DFT results

With hybrid DFT (HSE06), we obtain for spinel Cl₄Li₂Zn a calculated smallest direct band-gap energy Eg,dir of 5.82 eV. Calculations on FeOCl-type BrNTi with r2SCAN+rVV10 yield a calculated smallest direct band-gap energy Eg,dir of 0.90 eV. Calculations on At₂Hg₂Te (No. 143) with hybrid DFT (HSE06) yield a calculated smallest direct band-gap energy Eg,dir of 1.21 eV. Calculations on Ga₂I₈Pd (No. 12) with hybrid DFT (HSE06) yield a calculated smallest direct band-gap energy Eg,dir of 2.05 eV. Calculations on I₆Pb₅S₂ (No. 12) with hybrid DFT (HSE06) yield a calculated smallest direct band-gap energy Eg,dir of 2.45 eV. Measurements on it find an optical gap of 2.0 eV (approximate value, reflection spectra). With hybrid DFT (HSE06), we obtain for Cl₂Ga₂O₅Sr₃ (No. 139) a calculated smallest direct band-gap energy Eg,dir of 4.32 eV. With DFT (r2SCAN), we obtain for O₆Se₂Si (No. 4) a calculated smallest direct band-gap energy Eg,dir of 4.86 eV. With DFT (r2SCAN), we obtain for Cs3Cd2As2F13 (C2/m) a calculated smallest direct band-gap energy Eg,dir of 5.00 eV.